formula; space group; functional; result
monoclinic RbHTeOF₄; C2/c; r²SCAN shifted to the HSE06 gap; "refractive index n (λ → ∞) 1.55; electronic dielectric constant 2.39; RI at 589 nm 1.56; static electronic birefringence 0.039; birefringence at a wavelength of 589 nm 0.042; Abbe number V_d 48"
monoclinic Cs₂HgPu₃O₁₂; C2/m; r²SCAN shifted to the HSE06 gap; "refractive index n (λ → ∞) 2.20; electronic dielectric constant 4.82; RI at 589 nm 2.36; static electronic birefringence 0.061; birefringence at a wavelength of 589 nm 0.116; direct absorption edge (α = 1 μm⁻¹) 2.62 eV"